Computed values

Calculations on Li7AlNb2O10 in P-1, No. 2 with r²SCAN yield a bulk modulus B0 of 109 GPa.
With r²SCAN, we obtain for Ir19Al16Si26 in C2 a bulk modulus B0 of 187 GPa.
With r²SCAN, we obtain for Zn3Be4O7 in P63 a bulk modulus B0 of 184 GPa.
Calculations on MgWN2 in P63/mmc, No. 194 with r²SCAN yield a bulk modulus B0 of 279 GPa.
With r2SCAN+rVV10, we obtain for Mg8SbTe6I in Pmn21, No. 31 a bulk modulus B0 of 35 GPa.
With r²SCAN, we obtain for thiospinel NiCo2S4 a bulk modulus B0 of 135 GPa.
Calculations on RbLa2InO5 in Pnma, No. 62 with r²SCAN yield a bulk modulus B0 of 107 GPa.
With r²SCAN, we obtain for NiPd4InAs in P4/mmm a bulk modulus B0 of 162 GPa.